Simulation summary

Ni4N (space group P-43m) (+2% biaxial strain in the (001) plane) was studied in LAK, where its density of states within about 0.2 eV of the Fermi level equals 0.830 states/eV per atom.